Crystal  Symmetry  Method  Remark  Result
ErRe₂  P6₃/mmc  r2SCAN meta-GGA  -  unscreened Drude plasma frequency ħω_p 4.14 eV; lowest principal unscreened plasma frequency 3.94 eV; LSPR quality factor −ε′/ε″ (λ = 633 nm) 0.26; αs (opaque sample) 36 %; luminous transmittance of a 10 nm thick film 18 %; average interband contribution to Im(ε) in the 800–2500 nm range 54
CoMn₂O₆  P3̄1m  r2SCAN+U+rVV10  -  magnitude of e²qQ/h at the Mn site 18.2 MHz; highest ν_NQR(Mn) 5.45 MHz; electric field gradient Vzz at O 3.88 ×10²¹ V/m²; O-site field-gradient asymmetry parameter 0.89; magnitude of e²qQ/h at the O site 2.40 MHz; highest ν_NQR(O) 0.646 MHz
AcAmZr₂O₇  Imma  r2SCAN shifted to the HSE06 gap  -  static refractive index n(0) 1.99; high-frequency relative permittivity 3.94; refractive index at a wavelength of 589 nm 2.02; Δn (long-wavelength limit) 0.052; birefringence (λ = 589 nm) 0.069; Abbe value 35
TbTmS₂Cl₂  Pmm2  r2SCAN+rVV10  -  conduction-band effective mass 0.89 m₀
ZrV₄S₈  P6₃/mmc  r2SCAN meta-GGA  -  atomic volume 17.8 Å³ per atom
Cs3AtO4  Imm2  HSE06 hybrid DFT  -  calculated energy gap 3.17 eV
double perovskite NaPr₂IrO₆  -  HSE06 hybrid DFT  4f levels left out  calculated energy gap 1.59 eV
ScHfAg₂Sn₂  P3m1  r2SCAN meta-GGA  -  L* 76; CIE a* 2; CIELAB b* 2; CIELAB chroma C* 3